DFT results

At the B2GP-PLYP-D3(BJ)//ωB97X-D3(BJ) level, the gas-phase dissociative electron attachment e⁻ + SiMe2(SiH3) → SiMe2⁻ + SiH3 (remark: not checked against measurements) shows an E_th (thermochemical, 0 K) of 1.90 eV.
According to rev-vdW-DF2, RuH(PF3) on Al-terminated RuAl(100) has a q_ads (Bader) of -1.86 e, a ΔΦ upon adsorption (1 adsorbate per 1.07 nm²) of 1.39 eV and a highest unscaled harmonic adsorbate frequency ω_max of 1842 1/cm.
At the one-shot HSE06 on r2SCAN+rVV10 orbitals and geometries level, a free-standing (001) slab of polar orthorhombic (Pca21) ZrO2 with 6 cation layers (polar axis c, with 2 × (OH⁻ added on the positive face and H⁺ added on the negative face) per 27 Å² cell, faces named by its polarization as cut) (remark: not checked against measurements) shows a ΔE_bulk of the parent phase relative to the m-phase (P21/c) of 62.4 meV per cation.
According to HSE06 on r2SCAN geometries, an O atom (bonded to 1 In, 1 Ga and 2 Zn; 3.35 Å from the defect) at an O vacancy holding one H (charge +1; as H on metal; the missing O was bonded to 2 In and 1 Zn; nearest metals In at 1.9 Å, In at 2.0 Å, In at 3.2 Å, Zn at 3.4 Å and In at 3.4 Å) in amorphous InGaZnO4 of low density (5.53 g/cm³) (remark: such values missed their lab check; a learned potential made the glass; includes a lasting rearrangement of the glass; the sign means little, as η is near 1) has a ¹⁷O C_Q of -2.78 MHz.
According to RPBE, 6-atom Bi nucleus on a Mo(110) substrate (lowest form found, unreacted with the surface) (remark: the same calculation in r2SCAN+rVV10 missed its lab check) has an average adatom–adatom binding energy per atom of the cluster, isolated-adatom reference (positive = attractive) of -0.10 eV, an E_b/n relative to isolated gas-phase atoms (positive = bound) of 3.65 eV, a binding energy relative to separate adsorbed clusters of 4 and 2 atoms (positive if bound) of 0.11 eV and a binding energy relative to separate adsorbed clusters of 3 and 3 atoms (positive if bound) of 0.13 eV.
According to r2SCAN-D4//ωB97X-D3(BJ), gaseous Hf(vinyl)4 (name: tetravinylhafnium) (remark: not checked against measurements) has a vertical ionization potential of 8.65 eV, an ionization energy (adiabatic, cation rearranged) of 5.37 eV, an adiabatic EA of 0.59 eV and a vertical detachment energy (VDE) of the anion of 0.90 eV.
According to LAK + Landauer transport, B at the (10-13)[1-210] symmetric tilt grain boundary in hcp Ru (interstitial, 1.5 solute atoms per nm²) (remark: the same calculation in r2SCAN missed its lab check on pure metals' clean boundaries; may not be converged) has a Δγ_GB (specific resistance change from the clean GB) of 0.014 fΩ m², an area-normalized resistance of 0.332 fΩ m², a mean electron reflectivity of 37.0 % and a G/A (Landauer) of 1.115 ×10¹⁵ S/m².
According to LDA on r2SCAN+rVV10 geometries, a shorted capacitor of tetragonal (P4mm) PbTiO3 (001) between Pt(001) electrodes (17 cation planes thick, ending in TiO2, fcc Pt strained to fit the film, abrupt single-domain model, with Hf in place of all the outermost cations at its top interface, at the bottom electrode) (remark: the same calculation in r2SCAN+rVV10 missed its lab check; a band edge may be pinned at the Fermi level; includes any change in the interface's bonding) has a Φ_n(P away from electrode) − Φ_n(P toward electrode) of 0.54 eV.